Calculated properties

compound, case, theory, remark, ΔEB(C 1s) relative to C bound to one N and 3 H in gaseous (C5H5)Hf[N(CH3)2]3 [eV]
low-cristobalite SiO2 (101) facet terminated by single silanols at 4.9/nm², "C atom (in C10H18HfNO; bonded to 3 H and N; one of 2 alike) of the adsorbed product of the step O-Hf(C5H5)(NMe2)2* + iPrOH → O-Hf(C5H5)(NMe2)(OiPr)* + HNMe2 (earlier: HfCp(NMe2)3 binds at O-H and loses NMe2 as HNMe2), at a coverage of 0.61/nm²", PBEsol ΔSCF on r2SCAN+rVV10 geometries, not checked against measurements; the product may have lower forms, 0.07